{"formula": "PdNiSi2", "sg": "Pmn21", "case": "(100) surface, 8.5 Å film", "xc": "PBEsol", "work function [eV]": 4.80}
{"formula": "MgAl2", "case": "thin (0001)-oriented layer, roughly 7 Å in thickness, a {111} face of the cubic parent, outermost aluminum substituted with cadmium", "xc": "PBEsol", "remark": "doubtful", "work function [eV]": 4.14}